Simulation summary

With DFT (r2SCAN), we obtain for CuPt₅Zn₄ in P4/mmm a mean imaginary part of the interband dielectric function from 800 to 2500 nm of 18.
Calculations on Cl₄CsInMn in P2₁/m with r2SCAN+U+rVV10 yield an average Bader volume of Cs of 38.0 Å³, an average Bader volume of Mn of 13.3 Å³, an average Bader volume of In of 30.3 Å³ and an average Bader volume of Cl of 33.0 Å³.
Calculations on CuK₂O₁₂P₄ in Cc with DFT (r2SCAN) yield an electron effective mass m_n* (density of states) of 21 mₑ, a N_c at 300 K of 2.3e+21 cm⁻³, an energy difference from the first conduction band to the next with the same spin of 0.00 eV, an energy of the opposite-spin conduction band minimum above the CBM of 3.34 eV, a hole density-of-states effective mass of 12 mₑ and an effective density of states in the valence band at 300 K of 1.1e+21 cm⁻³.
With DFT (r2SCAN), we obtain for AuNiSc₂ in P4/mmm a λ at the reflectance dip of 560 nm and a R_min at the reflectivity dip of 32 %.